r2SCAN+rVV10 run on a-SiO2 slab with a surface OH concentration of 4.1 per nm², reaction O-H* + SiH3(NiPr2) → O-SiH2(NiPr2)* + H2 (first ligand exchange), 1.45 nm² cell (remark: one patch of a glass that a learned potential made) finished: vibrational zero-point contribution to the energy barrier from the adsorbed state = -0.08 eV, change in zero-point energy from the separated reactants to the transition state = -0.06 eV, ΔE_ZPE for reactant adsorption before reaction = 0.02 eV, zero-point energy correction to the reaction energy (separated reactants to separated products) = -0.18 eV